formula	symmetry	system	method	remark	result
gaseous Hf(SiH3)(OMe)3	-	name: trimethoxo(silyl)hafnium	binary-encounter-Bethe (BEB) theory on G0W0 levels//ωB97X-D3(BJ)	not checked against measurements	Maxwellian electron-impact ionization rate coefficient at T_e = 2 eV 7.8e-16 m³/s; Maxwellian electron-impact ionization rate coefficient at T_e = 3 eV 5.8e-15 m³/s; Maxwellian electron-impact ionization rate coefficient at T_e = 5 eV 3.5e-14 m³/s; Maxwellian electron-impact ionization rate coefficient at T_e = 10 eV 1.7e-13 m³/s
a-In–Ga–Zn–O with cation ratio In:Ga:Zn = 3:2:1	-	O atom (bonded to 4 In; 3.26 Å from the defect) at interstitial H (charge -1; as a hydroxyl; nearest metals In at 2.6 Å, Ga at 2.6 Å, In at 2.6 Å, In at 2.6 Å and Ga at 2.9 Å)	HSE06 on r2SCAN geometries	such values missed their lab check; a learned potential made the glass; it may ionize in a larger cell; metals trap two of the electrons, and in HSE06 such forms are almost never as stable as charge +1	¹⁷O NMR quadrupolar coupling parameter C_Q -1.61 MHz
WC	P-6m2	Cd on W's site, rich limits set by the pure elements or spontaneous vacancies, ignoring other compounds	optB86b-vdW on r2SCAN geometries	not checked against measurements	Cd impurity formation energy in the W-rich limit, referenced to bulk Cd 6.06 eV; Cd impurity formation energy in the C-rich limit, referenced to bulk Cd 5.57 eV
uncovered (110) face of tantalum	-	Ru atom (in C8H10O2Ru; bonded to 6 C, and to 3 Ta of the surface) of the adsorbed product of the step Ru(dmbd)(CO)3 → Ru(dmbd)(CO)2* + CO* (dmbd = 2,3-dimethylbutadiene), θ = 0.81 nm⁻²	r2SCAN+rVV10	the product may have lower forms	shortest Ru–C bond length 2.06 Å; longest Ru–C bond length 2.23 Å; minimum adsorbate–substrate bond length d(Ru–Ta) 2.74 Å; distance from Ru to the farthest surface Ta atom bonded to it 3.34 Å; height relative to the topmost heavy atom of the surface before adsorption 2.1 Å
aqueous conversion of [Zn(CH2N5)(OH)(H2O)3] (distorted trigonal bipyramidal, singlet, ligand bound by 1 ring N) to [Zn(CH3N5)(OH)2(H2O)] (tetrahedral, singlet, ligand bound by 1 ring N, protonated at ring N)	-	balanced by liquid water; ligand, in any protonation state: 5-aminotetrazolate	PBE0-D3(BJ)/SMD//B3LYP-D4 with no outer waters	not checked against measurements	standard Gibbs free energy change at 25 °C 5.0 kJ/mol
wurtzite BeO	P63mc	Li migration by the interstitial mechanism, path: the lowest for long-range travel within one plane, charge +1	r2SCAN	not checked against measurements	diffusion barrier at -1.5% volume change under isotropic (hydrostatic) strain 1.463 eV; diffusion barrier at +1.5% volume change under isotropic (hydrostatic) strain 1.305 eV; E_m at -2% biaxial (001) in-plane strain 1.278 eV; E_m at +2% biaxial (001) in-plane strain 1.464 eV; migration energy at -1% strain under uniaxial stress along [100] 1.364 eV; migration energy at +1% strain under uniaxial stress along [100] 1.399 eV
amorphous In-Ga-Zn oxide (In:Ga:Zn = 5:1:6)	-	O atom (bonded to 1 Ga and 2 Zn; 3.20 Å from the defect) at interstitial H (charge +1; as a hydroxyl; nearest metals Ga at 2.6 Å, In at 2.7 Å, In at 2.8 Å, In at 2.9 Å and Zn at 3.3 Å)	r2SCAN	not checked against measurements; a learned potential made the glass; without the cell's charged background, about 0.2 eV higher per unit of positive charge; with the core hole its sign may differ	O 1s binding energy shift in the initial-state approximation, relative to the O mean in the pristine film -0.12 eV; initial-state O 1s core-level binding energy shift relative to the same atom in the defect-free structure 0.06 eV
elementary step Ni(CH2CHCH2)2* → Ni(CH2CHCH2)(CH2CHCH)* + H* on the Si termination of NiSi2(111) at 5.2 nm⁻² I precoverage	-	1.15 nm² surface supercell	rev-vdW-DF2	-	breaking C-H bond distance at the TS 1.67 Å; imaginary frequency of the transition state (magnitude, rigid slab) 570 1/cm; Bader charge on the adsorbate in the transition state (net) -1.69 e; zero-point energy correction to the forward activation energy -0.21 eV
reaction TiCpCl3* + H* → TiCpCl2* + HCl* on Al-terminated Al3Ti(110) precovered with 17.1 H per nm²	-	1.4 nm² surface supercell	optB88-vdW//rev-vdW-DF2	the same calculation in rev-vdW-DF2 missed its lab check on clean surfaces' barriers; the layer rearranges into a higher form than its reference, and a lower one may exist; the search may have missed a lower arrangement of the layer; the clean surface's value is doubtful; it binds differently on the clean surface	transition-state energy relative to that on the clean surface, both referenced to the gas phase 1.29 eV
hafnon (HfSiO4)	-	La-Y pair (La_Hf–Y_Hf), charge 0, spin 1, about C1 symmetry, nucleus: Hf with 8 O at 2.03 to 2.29 Å, 2.09 Å from the atom with the most spin	HSE06	the defect's images may have set the spin's place; the isotropic part lacks core polarization	¹⁷⁷Hf A-tensor eigenvalue of smallest magnitude -8.42 MHz; ¹⁷⁷Hf A-tensor eigenvalue of intermediate magnitude -8.89 MHz; hafnium-177 hyperfine interaction tensor eigenvalue farthest from zero -9.55 MHz
monolayer WS2 with an adsorbed Bi_6 cluster	-	lowest-energy geometry found, no chemical reaction with the support	HSE06+D3(BJ)//r2SCAN+rVV10	the same calculation in r2SCAN+rVV10 missed its lab check	binding energy per atom relative to isolated adatoms (positive = bound) 1.85 eV; average binding energy per atom of the supported cluster, free-atom reference (positive = bound) 2.37 eV; E_frag (4 + 2 atoms, fragments adsorbed) 1.47 eV
H3O⁺-assisted Ge–O cleavage by aqueous HF in Ge(OH)F2-OSiH3 (a cluster model of oxidized SiGe)	-	3 additional explicit water molecules, 1 M preassociated etchant, associative pathway	B3LYP-D4/C-PCM	this method missed its lab check	G(top) − G(bottom) at 25 °C for the two points that set the ωB97M-V barrier 44.2 kJ/mol
Ga2Se3 (monolayer, structure type α-In2Se3)	-	at +4% biaxial strain, in a form with both metals fourfold, on the polar form's lattice	PBEsol	not checked against measurements	E − E_polar 20.81 meV per 5-atom cell
Si	Fd-3m, no. 227	Se dopant on the Si lattice site at the Shockley partial with 90° between its line and Burgers vector, Burgers vector 1/6⟨112⟩, line along ⟨110⟩, glide plane (111), core structure: glide set, with the single-period reconstruction, one defect per 15.4 Å of line	HSE06 on r2SCAN geometries	the same calculation in r2SCAN missed its lab check; the clean core has a lower form, which was corrected for	defect–dislocation binding energy at E_F = E_V + 0.1 eV, positive for attraction 0.65 eV; defect–dislocation binding energy at E_F = E_V + 0.98 eV, positive for attraction 1.59 eV
clean Cu(111) + 6.1 O/nm²	-	recoil ejection of CuO from the surface, CuO kicked as a unit along the outward surface normal, shared ligands included, bound by 9 Cu-Cu and 2 O-Cu bonds, Cu 1.13 Å below the topmost atom, 0.66 nm² supercell, T = 0 K, one 7.654 eV recoil trajectory	r2SCAN molecular dynamics	-	restoring force on the CuO group at t = 13.5 fs 3.07 eV/Å; restoring force on the CuO group at t = 26.33 fs 3.28 eV/Å; restoring force on the CuO group at t = 42.09 fs 3.36 eV/Å; restoring force on the CuO group at t = 61.57 fs -2.84 eV/Å; restoring force on the CuO group at t = 80.65 fs 2.17 eV/Å; restoring force on the CuO group at t = 98.5 fs 2.78 eV/Å
Co on Mo's site beside O on S's site in free-standing monolayer 2H-MoS2	-	-	HSE06	a hybrid suits the metal reservoir poorly; not checked against measurements	formation energy when neutral (from hcp Co, O2 gas, bcc Mo and α-S) 3.22 eV
amorphous indium zinc oxide with an atomic In:Zn ratio of 5:1	-	O atom (bonded to 3 In and 1 Zn; 3.15 Å from the defect) at an O vacancy (charge +2; the missing O was bonded to 1 In and 2 Zn; nearest metals In at 2.2 Å, Zn at 2.3 Å, Zn at 2.5 Å, In at 3.2 Å and In at 3.7 Å)	r2SCAN	not checked against measurements; a learned potential made the glass; without the cell's charged background, about 0.2 eV higher per unit of positive charge; with the core hole its sign may differ	O 1s binding energy shift in the initial-state approximation, relative to the O mean in the pristine film 0.12 eV; initial-state O 1s core-level binding energy shift relative to the same atom in the defect-free structure 0.00 eV
gaseous MnCp(CO)2(NCMe)	-	name: (acetonitrile)dicarbonyl(cyclopentadienyl)manganese	PBE0-D3(BJ)//ωB97X-D3(BJ)	not checked against measurements; the double hybrid and the other functionals disagree; the ion may have a lower form	adiabatic electron affinity (anion is a weakly bound complex of fragments) 0.78 eV
SiH3SiH2SiH2 adsorbed on Si-terminated C54-TiSi2(111) precovered with 3.9 (Cp) per nm²	-	1.82 nm² surface supercell	rev-vdW-DF2	an adsorbed state may be short-lived; the layer has a lower arrangement that the search missed	net QTAIM charge on the adsorbate -0.08 e; work function shift upon adsorption -0.08 eV; highest-frequency harmonic mode of the adsorbate 2164 1/cm
amorphous indium gallium oxide with an atomic In:Ga ratio of 1:2	-	O atom (bonded to 1 In and 2 Ga; 2.47 Å from the defect) at an O vacancy (charge 0; the missing O was bonded to 2 In and 2 Ga; nearest metals Ga at 1.5 Å, In at 1.8 Å, In at 2.2 Å, Ga at 2.5 Å and Ga at 3.7 Å)	HSE06 on r2SCAN geometries	such values missed their lab check; a learned potential made the glass	¹⁷O NMR quadrupolar coupling parameter C_Q 4.94 MHz
gas-phase formation of SiCl(CH3)2(OCH2CH3) and CH4 from SiCl(CH3)3 and CH3CH2OH by protonolysis	-	-	transition-state theory with Eckart tunneling on PBE0-D3(BJ)//ωB97X-D3(BJ)	the same calculation in ωB97M-V missed its lab check on rates	log10 k at 100 °C (high-pressure limit, k in cm³ molecule⁻¹ s⁻¹) -35.9; log10 k at 200 °C (high-pressure limit, k in cm³ molecule⁻¹ s⁻¹) -31.6; log10 k at 300 °C (high-pressure limit, k in cm³ molecule⁻¹ s⁻¹) -28.7; log10 k at 400 °C (high-pressure limit, k in cm³ molecule⁻¹ s⁻¹) -26.7
the gas-phase reaction [ZnMeCl]2 → 2 ZnMeCl	-	-	a collision-limit estimate on PBE0-D3(BJ)	not checked against measurements	maximum possible log10 k∞ at 200 °C, k∞ in s⁻¹ 9.2; maximum possible log10 k∞ at 300 °C, k∞ in s⁻¹ 10.5; maximum possible log10 k∞ at 400 °C, k∞ in s⁻¹ 11.4
non-crystalline Al2O3 confined between the (001) faces of two TiN electrodes	-	O atom (bonded to 3 Al at 1.73 to 1.82 Å; 2.7 Å from the defect's centre; 3.8 Å into the amorphous Al2O3 from the electrode's outer plane) at interstitial O (1.9 Å into the amorphous Al2O3 from the electrode's outer plane) in a stack	LAK ΔSCF on r2SCAN geometries	atoms' shifts narrowly missed their lab check; one small model of the interface; the stack has a lower, rebuilt form; includes a wider rearrangement of the stack; the shift's zero is unsure by a few tenths of an eV	O 1s CLS vs. the mean BE 3–5.5 Å from the metal in defect-free a-Al2O3 -0.17 eV
(0001)-oriented α-Al2O3 with its surface hydroxylated to 15.3 bridging OH per nm²	-	C atom (in a molecule with no bond to the surface; bonded to 3 H and Si; one of 3 alike) of intact adsorbed SiMe3(OEt), θ = 0.73 nm⁻²	r2SCAN+rVV10	-	internuclear distance of the carbon-hydrogen bond 1.09 Å; internuclear distance of the carbon-silicon bond 1.87 Å; height relative to the topmost heavy atom of the surface before adsorption 3.2 Å
amorphous gallium zinc oxide with an atomic Ga:Zn ratio of 2:1	-	O atom (bonded to 2 Ga and 1 Zn; 3.65 Å from the defect) at interstitial H (charge -1; as H on metal; nearest metals Zn at 1.6 Å, Zn at 1.7 Å, Zn at 2.8 Å, Ga at 3.0 Å and Zn at 3.1 Å)	LAK on r2SCAN geometries	such values missed their lab check; a learned potential made the glass; usually not the lowest form at this charge	¹⁷O NMR quadrupolar coupling parameter C_Q 5.36 MHz
monoclinic HfO2	-	In-Lu pair (In_Hf–Lu_Hf), charge -1, spin 1/2, about C1 symmetry, nucleus: O with 2 Hf at 2.01 to 2.13 Å and 1 In at 2.11 Å, 2.85 Å from the atom with the most spin	r2SCAN on HSE06 geometries	this charge is never the stable one	¹⁷O quadrupole coupling constant -2.08 MHz; spin density integrated over the atom's Voronoi cell 0.046 electrons
clean θ-TaN(0001) (Ta-terminated)	-	ordered monolayer of the thiol C4H10S (R-SH → RS* + ½ H2, R = butyl), 2-molecule cell, 3.84 molecules/nm²	BEEF-vdW on rev-vdW-DF2 geometries	not checked against measurements; the uncoated surface has a lower, rebuilt form	energy of reaction per attached molecule starting from the unfunctionalised substrate and the gas (negative if downhill) -2.74 eV
third transition state in the aqueous cleavage of the Si-N bond of Si(NH2)2-NH in the ring Si(NH2)2NH(SiH2NH)3 (a cluster model of silicon nitride) by water	-	3 further explicit waters, in pure water, associative path; at this point: H transfer	ωB97M-V/SMD//B3LYP-D4	-	Wiberg bond order between the central Si and the leaving N 0.39; IAO partial charge of the central Si 1.72 e; IAO charge on the leaving N -0.94 e
Rh(hfac)(CO)2 adsorbed on Rh(111) precovered with 10.2 Si per nm²	-	1.57 nm² cell, hfac: hexafluoroacetylacetonate	r2SCAN+rVV10//rev-vdW-DF2	the same calculation in rev-vdW-DF2 missed its lab check on clean surfaces; the surface itself rearranges; the slab's lower magnetic state isn't used	ΔE_ads (negative for stable adsorption) -3.83 eV
gaseous Hf(NMe2)3(NSi2H6)	-	name: tris(dimethylamido)(disilylamido)hafnium	ωB97M-V//ωB97X-D3(BJ)	-	N 2p contribution to the orbital from which the electron is removed in vertical ionisation 70 %; H 1s contribution to the orbital from which the electron is removed in vertical ionisation 18 %; Hf 5d contribution to the orbital from which the electron is removed in vertical ionisation 7 %; hole-orbital RMS radius (vertical ionisation) 1.7 Å
monoclinic ZrO2	P21/c	-	HSE06 (partly with r2SCAN force constants) + 3- and 4-phonon and isotope scattering	not checked against measurements; the host's anharmonic force constants fit less well than usual	average scattering rate τ⁻¹ of 1.5 THz phonons at 300 K 54 ns⁻¹; average scattering rate τ⁻¹ of 3 THz phonons at 300 K 170 ns⁻¹
As on Ga's site near the interface of Al2O3 on As-terminated GaAs(001)	-	2.5 Å into the GaAs from interface 2, the lower As-terminated (001) face of GaAs against Al2O3, at a site bonded to 4 As	HSE06	one site in one model	total spin magnetisation in charge state +1 1 Bohr magnetons; shortest bond distance from the As atom, to a neighboring As, charge state +1 2.435 Å; Q(As) from IAO analysis, charge state +1 0.22 e; Hirshfeld spin on the main spin-bearing atom, As, q = +1 0.33 Bohr magnetons